Simulation summary

## TlH2N [#11], +1.5% equibiaxial strain in (001), other strain components zero
r2SCAN-L results
remark: doubtful: a control may not isolate what it is meant to, or may not be quite as described
orientationally averaged effective hole mass (harmonic average): 0.891 m_e

## C3H5AuFN [P21/m]
HISS results
computed lowest direct bandgap: 5.271 eV
orientationally averaged effective hole mass (harmonic average): 1.871 m_e

## VWMoMn [P42/mmc]
MACE-MPA-0 (machine-learned potential) results
bulk elastic modulus: 269 GPa

## ferrous molybdate [#63]
PET-OMat-S (machine-learned potential) results
bulk elastic modulus: 52 GPa

## Sn3SSe3Te2 [P3m1]
r2SCAN+rVV10 results
formation energy per atom: -0.33 eV/atom

## Ga2TlAg3S6 [#82]
r2SCAN results
CBM effective mass: 0.14 m_e

## FeTa [#221], ↑↑ spin arrangement
r2SCAN results
electronic density of states near the Fermi level (within about 0.4 eV): 0.700 states/eV per atom
DOS spin polarization near E_F: 52.19 %
highest spin moment of any atom: 1.564 μB

## Mo15Ta [#221]
PBEsol results
v_L (polycrystal): 6.378 km s⁻¹
isotropic aggregate V_S: 3.371 km s⁻¹
elastic Debye temperature θ_D: 450.7 K